DFT results

With HSE06, we obtain for a C vacancy near the SiO<sub>2</sub>/4H-SiC interface, with SiO<sub>2</sub> on both polar faces (3.8 Å into the 4H-SiC from interface 1, the Si face, (0001), of 4H-SiC against SiO2, at a site bonded to 4 Si) (remark: one site in one model; this method missed its lab check) a one third of the trace of the 29Si hyperfine tensor A, atom with the most spin, charge state +1 of -311.8 MHz.
Calculations on an N vacancy near the SiO<sub>2</sub>/Si<sub>3</sub>N<sub>4</sub> interface (3.1 Å into the amorphous Si3N4 from interface 1, at a site bonded to 3 Si) with HSE06 (remark: one site in one model; this method missed its lab check) yield a one third of the trace of the 29Si hyperfine tensor A, atom with the most spin, charge state 0 of -799.0 MHz.
Calculations on a Si dangling bond (backed by three Si, a centre of the Pb family) near the interface of SiO<sub>2</sub> layer on Si(110) (0.9 Å into the Si from interface 2) with HSE06 (remark: one site in one model; this method missed its lab check) yield a one third of the trace of the 29Si hyperfine tensor A, atom with the most spin, charge state 0 of -220.5 MHz.
Calculations on SiO<sub>2</sub>/GaN(1-100) interface with a nearby nitrogen vacancy (0.6 Å into the GaN from interface 2, at a site bonded to 3 Ga + 1 Si) with HSE06 (remark: one site in one model; the defect moves or rebonds away from this site; this method missed its lab check) yield a one third of the trace of the 29Si hyperfine tensor A, atom with the most spin, charge state 0 of -710.0 MHz.
Calculations on a Si dangling-bond defect (nearest neighbors: two O, one Si) near the Si<sub>0.75</sub>Ge<sub>0.25</sub>(110)/SiO<sub>2</sub> interface with the Si<sub>0.75</sub>Ge<sub>0.25</sub> epitaxially strained to Si (1.4 Å into the amorphous SiO2 from interface 1) with HSE06 (remark: one site in one model; this method missed its lab check) yield a one third of the trace of the 29Si hyperfine tensor A, atom with the most spin, charge state 0 of -709.2 MHz.
Calculations on an O vacancy near the interface of HfSiO4 on Si(001) (5.7 Å into the amorphous HfSiO4 from interface 2, the lower (001) face of Si against HfSiO4, at a site bonded to 2 Si) with HSE06 (remark: one site in one model; this method missed its lab check) yield a one third of the trace of the 29Si hyperfine tensor A, atom with the most spin, charge state +1 of -1151.4 MHz.
With HSE06, we obtain for a Si vacancy near the interface of Si4O5N2 on Si(001) (3.3 Å into the Si from interface 2, at a site bonded to 4 Si) (remark: one site in one model; the carrier is trapped on other atoms nearby; this method missed its lab check) a one third of the trace of the 29Si hyperfine tensor A, atom with the most spin, charge state +1 of -259.1 MHz.
Calculations on V_O near the a-SiO<sub>2</sub>/a-InGaZnO<sub>4</sub> interface (3.0 Å into the amorphous SiO2 from interface 2, at a site bonded to 2 Si) with HSE06 (remark: one site in one model; this method missed its lab check) yield a one third of the trace of the 29Si hyperfine tensor A, atom with the most spin, charge state +1 of -1097.7 MHz.
Calculations on interstitial H near the interface of pseudomorphic Si on Si0.75Ge0.25(001) (1.3 Å into the Si from interface 1, bonded to 2 Si at charge +1, bonded to 1 Si at charge -1) with HSE06 (remark: one site in one model; this method missed its lab check) yield a one third of the trace of the 29Si hyperfine tensor A, atom with the most spin, charge state 0 of -128.0 MHz.